First-principles data

formula  space group  case  method  energy relative to the unstrained cell [meV/atom]  mean in-plane stress, positive in tension [GPa]
Hf3TiS8  P2/m  +1.5% biaxial strain in the (001) plane, other dimensions held  PET-OMAD-S+D3(BJ) (machine-learned potential)  4.514  2.423